DFT results

Formula; System; Functional; Remark; Adsorbate-induced VL shift vs. the surface before adsorption [eV]
bare β-Si3N4(0001); reacted HF (split into F (on Si) and H (on N)), coverage 0.67 per nm²; r2SCAN on r2SCAN+rVV10 geometries; "the surface is metastable, as it has a lower form; other products may be lower"; 0.00
fluorinated monoclinic HfO2(-111), with 18.3 F per nm²; reacted F2 (split into 2 × F (on Hf)), coverage 0.76 per nm²; r2SCAN on r2SCAN+rVV10 geometries; "the surface is metastable, as it has a lower form; other products may be lower"; -0.61
(100) surface of Si0.5Ge0.5 with each dimer capped by OH at silicon and H at germanium, the groups alternating sides along the row; reacted CO2 (inserted into a surface Ge-Si bond), surface coverage 0.82 nm⁻²; r2SCAN on r2SCAN+rVV10 geometries; "one random arrangement of the alloy; other products may be lower"; 0.35
NH2/H-terminated AlN(10-10) (one NH2 on each top-layer Al, one H on each top-layer N); adsorbed product of the step N-AlMe(OiPr)* + NH3 → N-Al(NH2)(OiPr)* + CH4 (earlier: AlMe2(OiPr) monomer binds at N-H and loses Me as CH4), surface coverage 1.08 nm⁻²; r2SCAN on r2SCAN+rVV10 geometries; the product may have lower forms; -0.17
CH3-terminated amorphous SiO2 (4.1 Si-CH3 nm⁻²); intact adsorbed HfCp(NMe2)3, surface coverage 0.69 nm⁻²; r2SCAN on r2SCAN+rVV10 geometries; one small patch, and a learned potential made the glass; 0.10
bare (100)-oriented silicon surface with asymmetric dimers in a primitive (2×2) pattern; intact adsorbed Co(CO)3(NO), surface coverage 0.85 nm⁻²; r2SCAN on r2SCAN+rVV10 geometries; -; 0.11
amorphous Si2N2O with 1.7 NH2, 3.4 OH and 3.4 NH per nm²; reacted MeCHO (turned into C2H6NO (with NH2 from the slab, on Si)), surface coverage 0.85 nm⁻²; r2SCAN on r2SCAN+rVV10 geometries; "one small patch, and a learned potential made the glass; the surface is metastable, as it has a lower form; other products may be lower"; -0.15
InGaZnO4 (amorphous, 6.9 surface OH per nm²); intact adsorbed Si2Cl6, surface coverage 0.86 nm⁻²; r2SCAN on r2SCAN+rVV10 geometries; "one small patch, and a learned potential made the glass; the surface is metastable, as it has a lower form; at best metastable, as a reacted form is lower; a bond of the surface opens"; 0.70
bare α-Al2O3(0001); intact adsorbed BCl3, coverage 0.73 per nm²; r2SCAN on r2SCAN+rVV10 geometries; "at best metastable, as a reacted form is lower; a bond of the surface opens"; 0.08
hydroxylated bixbyite Y2O3(111) surface with 3.1 bridging OH groups per nm²; adsorbed product of the step OH* + EtSH → SEt* + H2O, surface coverage 0.52 nm⁻²; r2SCAN on r2SCAN+rVV10 geometries; the product may have lower forms; 0.09
(0001)-oriented 4H-SiC with a single OH attached to every outermost silicon atom; reacted atomic O (turned into HO2 (with OH from the slab, on Si)), surface coverage 1.02 nm⁻²; r2SCAN on r2SCAN+rVV10 geometries; "an idealized termination; other products may be lower"; 0.26
bare (100)-oriented germanium surface with asymmetric dimers in a primitive (2×2) pattern; adsorbed product of the step MoO2Cl2 → MoO2Cl* + Cl*, surface coverage 0.78 nm⁻²; r2SCAN on r2SCAN+rVV10 geometries; the product may have lower forms; 0.51
Ta2O5 (amorphous, 4.7 surface OH per nm²); adsorbed product of the step O-HfCl3* + H2O → O-HfCl2(OH)* + HCl (earlier: HfCl4 binds at O-H and loses Cl as HCl), surface coverage 0.79 nm⁻²; r2SCAN on r2SCAN+rVV10 geometries; "one small patch, and a learned potential made the glass; the surface is metastable, as it has a lower form; the product may have lower forms"; 1.10
clean MgO(100) surface; reacted HBr (split into Br (on Mg) and H (on O)), surface coverage 0.71 nm⁻²; r2SCAN on r2SCAN+rVV10 geometries; other products may be lower; 0.98